rVV10 run on Ti2TaS5Se (P3m1), pressurized to 1.5 GPa finished: density of states within about 0.2 eV of the Fermi energy = 0.357 states/eV per atom
MN12-SX run on Na2PtSe2 (Cmc21), +1.2% uniaxial strain along [010] finished: calculated smallest valence-to-conduction band gap at the same k-point = 2.550 eV
r2SCAN run on Ta2V3 (Fmmm) (remark: without LO-TO splitting) finished: highest optical phonon frequency at Γ = 250 1/cm
GLLB-SC run on B4P3Sb (Amm2), +0.75% [100] uniaxial strain finished: calculated smallest valence-to-conduction band gap at the same k-point = 0.927 eV
r2SCAN run on Sr2ZnNAs (P21/m) finished: average distance from the Sr site to its first coordination shell = 2.649 Å
AM05 run on ZnPb5Se6 (C2/m), at the lattice parameters of CdPb5Se6 finished: calculated electronic band gap = 0.78 eV
vdW-DF-cx run on MoMn5 (C2/m) finished: total magnetic moment per atom = 0.78 μB per atom
HSE06 run on SrCaFe4Ge4 (Cmmm) finished: min. optical phonon freq. at Γ (imag. as negative) = 70.91 1/cm
LDA+SOC run on Zn5SSe2Te2 (I4mm) finished: volume per atom = 20.2 Å3/atom
PET-OMat-S (machine-learned potential) run on HfPdCuGe2 (I-4m2) finished: C44 = 37.40 GPa, VRH Poisson's ratio = 0.417
HSE06 run on ordered In0.5Ga0.5 (Fd-3m) finished: density of states within about 0.2 eV of the Fermi energy = 0.350 states/eV per atom
r2SCAN+D3(BJ) run on AsSeCl (R3m) finished: calculated electronic band gap = 1.34 eV